## InCd3Y4 (R-3m)
r²SCAN+rVV10 results
formation energy from the elements: -0.5 eV per atom

## alpha-ThSi2-type lanthanum disilicide
DFT (r2SCAN) results
formation energy from the elements: -0.7 eV per atom
expt.: formation enthalpy -44.4 kcal/mol, or -0.642 eV/atom (298 K)